Computed values

Ba₂ZrGeO₆ in Amm2, #38, same cell size and shape as Pb₂ZrGeO₆ / PBE0@PBE / calculated energy gap: 5.23 eV
Cu₂ZnSnS₃Se in P1, #1, uniaxial [010] strain of +1.2% / r2SCAN / a: 5.453 angstrom / b: 5.553 angstrom / cell parameter along the c axis: 6.696 angstrom / D_calc: 4.888 g/cc / mean distance to the closest neighbouring atom: 2.338 angstrom / distance from zinc to the closest atom in its first coordination shell: 2.341 angstrom
SnZn₄S₃Se₂ in R3m, #160 / PBE / m_e*: 0.82 m_0
ScGaAlN₃ in P3m1, #156 / MACE-MPA-0+D3(BJ) (machine-learned potential) / mean atomic volume: 9.7 Å^3/atom
rutile SnO2 in P42/mnm / PBE (remark: doubtful: the gap is so narrow that the bands may be crossed or inverted) / calculated energy gap: 0.06 eV [experiment: band gap 3.5 eV (n-type electrode)]
GeSi₃O₈ in P3, #143 / PBE+D3(BJ) / calculated energy gap: 4.71 eV
YLuO₃ in P3m1, #156, +2% equibiaxial strain in (112̄0) / HSE06@PBE / calculated energy gap: 5.73 eV
Ga₆N₅P in P3m1, #156 / PET-OMAD-S (machine-learned potential) / E_form: -0.45 eV atom⁻¹
Ni2InSb in Pmn21, +5.4% shear strain between [001] and [010] / PBE (remark: doubtful: the k-mesh, or the interpolation on it, may be too coarse) / electronic density of states near the Fermi level (within about 0.2 eV): 0.396 states/eV per atom
zirconium nickel tin (ZrNiSn) in P6̄2m, #189 / SevenNet-0 (machine-learned potential) / modulus of rigidity (Hill average): 24.53 GPa / VRH-averaged elastic modulus E: 69.07 GPa / c11: 159.1 GPa / c12: 113.9 GPa / c13: 109.9 GPa / c33: 139.6 GPa [experiment: ZrNiSn (half-Heusler, F-43m): shear modulus 85 GPa (isotropic polycrystal, printed as c44, RUS), Young's modulus 187.7 GPa (polycrystal, RUS)]
Ba₂ZrTiO₆ in Amm2, #38, uniaxial [100] strain of -1% / PET-MAD-S 1.6 (machine-learned potential) / strain-induced change in total energy: 1.095 meV atom⁻¹ / tension-positive uniaxial stress: -2.452 GPa
InGa₃Se₄ in P3m1, #156, uniaxial [112̄0] strain of +1.5% / PBE0@PBE / calculated lowest direct band-gap energy E_dir: 1.774 eV
KLuTi2O6 in Amm2 / HSE06 / calculated lowest direct band-gap energy E_dir: 4.446 eV
rutile HfO2 in P42/mnm / PBEsol / c44: 102.7 GPa / polycrystalline Poisson's ratio ν (Hill average): 0.299 [experiment: HfO2 (phase not stated): Poisson's ratio 0.25 (bulk value)]
Li8S3O in Pm-3m, +1.5% biaxial strain in the (001) plane / PET-OMAD-S (machine-learned potential) / strain-induced change in total energy: 1.984 meV atom⁻¹ / avg. in-plane stress (+ = tension): 1.560 GPa
La₂ScTaO₇ in Cmmm, #65, same cell size and shape as La₂LuTaO₇ / HSE06 / calculated energy gap: 4.27 eV
manganese(II) bromide (MnBr₂) in C2/m, #12, strained +1.5% in shear between [010] and [001] / LDA (VWN) (remark: doubtful: it includes the strain energy of another functional's geometry) / strain-induced change in total energy: -0.004 meV atom⁻¹
SnSi₇ in P2₁/m, #11, under uniaxial strain of +1.6% in the [001] direction, other dimensions fixed / MACE-MPA-0 (machine-learned potential) / strain-induced change in total energy: 2.579 meV atom⁻¹ / tension-positive uniaxial stress: 2.319 GPa
Pt2Si3 in P63/mmc, -1.5% biaxial strain in the (0001) plane / MACE-MPA-0 (machine-learned potential) / mean atomic volume: 15.7 Å^3/atom
CdZnPt2F12 in P-1, -4.5% biaxial strain in the (001) plane / GLLB-SC (remark: doubtful) / m_e*: 2.89 m_0
trigonal tellurium / LDA / a: 4.255 angstrom / cell parameter along the c axis: 5.917 angstrom / D_calc: 6.853 g/cc / mean distance to the closest neighbouring atom: 2.893 angstrom [experiment: a = 4.457, c = 5.927 Å (hexagonal), density 6.24 g/cm³ (hexagonal-rhombohedral, 293 K)]
aluminum niobate (AlNbO₄) in P4̄m2, #115, pressure: 4 GPa / GW (G₀W₀@PBE) / calculated lowest direct band-gap energy E_dir: 3.524 eV
NbWS₃Se in P3m1, #156, uniaxial [112̄0] strain of -1% / PBE / electronic density of states near the Fermi level (within about 0.2 eV): 0.439 states/eV per atom
gold (Au) in Fm3̄m, #225 / revTPSS / electronic density of states near the Fermi level (within about 0.2 eV): 0.279 states/eV per atom / avg. Fermi velocity v_F: 13.59 10⁵ m/s / modulus of rigidity (Hill average): 29.92 GPa / VRH-averaged elastic modulus E: 84.95 GPa / c11: 197.8 GPa / c12: 165.6 GPa [experiment: shear modulus 27 GPa (approximate value), Young's modulus 80 GPa (fcc, 293 K), C11 186 GPa (fcc), C12 157 GPa (fcc)]